| formula | case | theory | remark | Bader charge of the reacting O atom at the transition state [e] | Bader charge of the reacting H atom at the transition state [e] | Bader charge of the reacting Ru atom at the transition state [e] | Bader charge of the reacting C atom at the transition state [e] |
|---|---|---|---|---|---|---|---|
| amorphous SiO2 with 4.1×10¹⁴ OH/cm² | reaction O-H* + Ru(tmm)(CO)3 → O-Ru(CO)3(tmm·H)* (Ru(tmm)(CO)3 = tricarbonyl(trimethylenemethane)ruthenium) at a full inhibitor layer of benzotriazole (bound by benzotriazole + OH* → C6H4N3* + H2O; 2.1 per nm²), less one molecule per cell,, 1.45 nm² cell | r2SCAN+rVV10 | one patch of a glass that a learned potential made; the reference layer relaxed to a lower form; the slab has a lower form | -1.48 | 0.62 | 0.94 | -0.13 |